Calculated properties

| formula | space group | case | method | (110) out-of-plane strain [%] |
|---|---|---|---|---|
| Ba2NbSnO6 | P4/mmm | -0.8% biaxial strain in the (110) plane | GGA-PBE | 0.475 |
| Ag2NiSn | P4/nmm | +2% biaxial strain in the (110) plane | GGA-PBEsol | -2.275 |